Calculated properties

r2SCAN shifted to the HSE06 gap predicts that FeGa3 (iron trigallide) (space group P42/mnm) has a refractive index at 589 nm (E ⊥ c) of 4.83 and a real part of the refractive index for E ∥ c at 589 nm of 4.09.

r2SCAN+rVV10 shifted to the HSE06 gap predicts that C15H17N3 (space group P-1) has a n (λ = 589 nm, E at 26° to b) of 1.69, a RI at 589 nm (60° from the c axis) of 1.86 and a RI at 589 nm (31° from the c axis) of 2.01.

r2SCAN+U+rVV10 shifted to the HSE06 gap gives WICl3 (space group C2/m) a RI at 589 nm (58° from the c axis) of 2.00, a 589 nm refractive index along an indicatrix axis inclined at 18° to a of 2.30 and a n(589 nm, E nearly ⊥ ac) of 2.47.

r2SCAN shifted to the HSE06 gap gives CeGdCu2O2S2 (space group P4mm) a refractive index at 589 nm (E ⊥ c) of 2.48 and a real part of the refractive index for E ∥ c at 589 nm of 2.37.

r2SCAN+U shifted to the HSE06 gap gives VTa2Ba3O9 (space group P-3m1) a refractive index at 589 nm (E ⊥ c) of 2.61 and a real part of the refractive index for E ∥ c at 589 nm of 2.72.

r2SCAN+rVV10 shifted to the HSE06 gap gives PaZnCl6 (space group C2/m) a real part of the refractive index for E ∥ b at 589 nm of 1.80, a RI at 589 nm (39° from the c axis) of 1.86 and a 589 nm refractive index along an indicatrix axis inclined at 22° to a of 1.87.

r2SCAN+U shifted to the HSE06 gap gives Na5MoO5 (space group C2/m) a 589 nm refractive index along an indicatrix axis inclined at 39° to a of 2.00, a n (λ = 589 nm, E at 14° to b) of 2.01 and a RI at 589 nm (20° from the c axis) of 2.17.

r2SCAN+rVV10 shifted to the HSE06 gap predicts that Cu3(TeO3)2Cl2 (space group C2/m) has a 589 nm refractive index along an indicatrix axis inclined at 53° to a of 1.91, a RI at 589 nm (35° from the c axis) of 2.19 and a real part of the refractive index for E ∥ b at 589 nm of 2.26.